Calculations on lithium replacing zinc (site 2 of 2) in monoclinic ordered Hg<sub>0.5</sub>Zn<sub>0.5</sub>Te (P2) (1 in 6) with SG4 (remark: doubtful: it includes the strain energy of another functional's geometry) yield a substitution energy of -0.23 eV.

With rev-vdW-DF2, we obtain for hafnium replacing barium in rhombohedral BaBiO<sub>3</sub> (1 in 8) (remark: doubtful: it includes the strain energy of another functional's geometry) a substitution energy of -2.19 eV.

Calculations on gold replacing yttrium in rock-salt YN (1 in 16) with rVV10 (remark: doubtful: it includes the strain energy of another functional's geometry) yield a substitution energy of 6.68 eV.

Calculations on magnesium replacing indium in orthorhombic PdNiIn<sub>4</sub> (Fmmm) (1 in 16) with SevenNet-l3i5 (machine-learned potential) yield a substitution energy of -0.39 eV.

Calculations on As substituting for S (site 1 of 8) in TaW2MoS8 (Cm) (1 in 32) with DFT (LDA) (remark: doubtful: it includes the strain energy of another functional's geometry) yield a substitution energy of 2.27 eV.

Calculations on Pd substituting for Al in Mn2AlB2 MAB phase (Cmmm) (1 in 5) with DFT-HSE06 (remark: doubtful) yield a substitution energy of -7.73 eV.

Calculations on manganese replacing mercury in wurtz-stannite Cu<sub>2</sub>HgSiS<sub>4</sub> (1 in 4) with MACE-MPA-0 (machine-learned potential) yield a substitution energy of -0.97 eV.

With DFT-PBEsol, we obtain for niobium replacing tungsten in monoclinic BaWO<sub>4</sub> (C2/c) (1 in 4) (remark: doubtful: it relaxed to a cell whose proportions differ from the given one's by over 8%) a substitution energy of 1.14 eV.

With r2SCAN+SOC, we obtain for Pd substituting for Pt in SrPt2GaAl (I-4m2) (1 in 10) (remark: doubtful: it includes the strain energy of another functional's geometry) a substitution energy of 0.59 eV.

With MS0, we obtain for gallium replacing cobalt in cubic Mn<sub>2</sub>CoAl (F-43m) (1 in 8) (remark: doubtful: it includes the strain energy of another functional's geometry) a substitution energy of 0.50 eV.

With PBEsol+D3(BJ), we obtain for gallium replacing cadmium (site 3 of 3) in monoclinic MgCd<sub>6</sub>Te<sub>7</sub> (Cm) (1 in 12) (remark: doubtful: it includes the strain energy of another functional's geometry) a substitution energy of 0.72 eV.

With DFT (LDA), we obtain for Re substituting for In in Nb3In (Pm-3n) (1 in 8) (remark: doubtful: it includes the strain energy of another functional's geometry) a substitution energy of -0.83 eV.

Calculations on silver replacing tin in D019 Ni<sub>3</sub>Sn (1 in 6) with DFT-r2SCAN yield a substitution energy of 1.70 eV.

Calculations on silver replacing tantalum in B-Ta<sub>2</sub>O<sub>5</sub> (1 in 8) with SevenNet-0 (machine-learned potential) yield a substitution energy of 12.97 eV.

With DFT-PBEsol, we obtain for zirconium replacing lanthanum in monoclinic Na<sub>2</sub>LaBiTe<sub>4</sub> (P2/m) (1 in 4) a substitution energy of 2.16 eV.

With DFT-r2SCAN, we obtain for sulfur replacing nitrogen (next to 4 Hf and 2 Zr) in tetragonal HfZr<sub>3</sub>TiN<sub>5</sub> (I4mm) (1 in 25) (remark: doubtful: two programs disagree under PBEsol) a substitution energy of 2.77 eV.